Compound  Space group  System  Theory  Remark  Result
Al$_2$InScN$_4$  Pm, No. 6  uniaxially strained by +3.6% along [010]  PET-OMat-S (machine-learned potential)  -  E$_{strain}$ 9.931 meV per atom; applied uniaxial stress (σ > 0 for tension) 6.777 GPa
GaTe (gallium telluride)  -  2D form, +3% in-plane uniaxial strain perpendicular to the shortest lattice vector  PBEsol+D3(BJ)  -  E$_{strain}$ 6.009 meV per atom; σ$_{2D}$ (uniaxial, tensile positive) 1.744 N/m
ordered In$_{0.25}$Al$_{0.75}$N  Cm, No. 8  ε = +1% along [001], all other strain components zero  PBE+D3(BJ)  -  E$_{strain}$ 1.111 meV per atom; applied uniaxial stress (σ > 0 for tension) 3.030 GPa
ordered W$_{0.5}$Mo$_{0.5}$  R3, No. 146  under biaxial strain of -1.2% in the (10$\bar{1}$0) plane  EAM (force field)  -  E$_{strain}$ 6.643 meV per atom; average in-plane stress (σ$_{xx}$ + σ$_{yy}$)/2 (tensile > 0) -5.365 GPa
FeCo$_3$  C2/m, No. 12  under biaxial strain of -1.2% in the (001) plane  PBEsol  doubtful  E$_{strain}$ 3.453 meV per atom
NbZrO$_4$  P$\bar{4}$m2, No. 115  under biaxial strain of +0.75% in the (001) plane  r2SCAN  -  E$_{strain}$ 2.096 meV per atom; average in-plane stress (σ$_{xx}$ + σ$_{yy}$)/2 (tensile > 0) 4.409 GPa
VNb$_2$TaO$_{10}$  Pm, No. 6  uniaxially strained by +1% along [010]  PET-MAD-S 1.6 (machine-learned potential)  -  E$_{strain}$ 0.765 meV per atom; applied uniaxial stress (σ > 0 for tension) 1.897 GPa
Mg2CdZnO4  Pm  +1.6% biaxial strain in the (001) plane, other dimensions held  MACE-MPA-0 (machine-learned potential)  -  E$_{strain}$ 4.530 meV per atom; average in-plane stress (σ$_{xx}$ + σ$_{yy}$)/2 (tensile > 0) 3.288 GPa
ordered HgSe$_{0.8}$Te$_{0.2}$  I$\bar{4}$m2, No. 119  uniaxially strained by +0.5% along [100]  optB88-vdW  -  E$_{strain}$ 0.074 meV per atom; applied uniaxial stress (σ > 0 for tension) 0.152 GPa
PtCoFe  Imm2, No. 44  uniaxially strained by -1% along [010]  CHGNet 0.3.0 (machine-learned potential)  doubtful: it relaxed to a cell whose proportions differ from the given one's by over 8%  E$_{strain}$ 0.093 meV per atom; applied uniaxial stress (σ > 0 for tension) -0.088 GPa
Ni$_3$CoTi$_2$Si$_6$  Amm2, No. 38  ε = +3% along [001], all other strain components zero  PBEsol  doubtful  E$_{strain}$ 7.952 meV per atom
ordered Ga$_{0.5}$Al$_{0.5}$N  P3m1, No. 156  ε = -1.5% along [1$\bar{1}$00], all other strain components zero  LAK  -  E$_{strain}$ 3.403 meV per atom; applied uniaxial stress (σ > 0 for tension) -5.851 GPa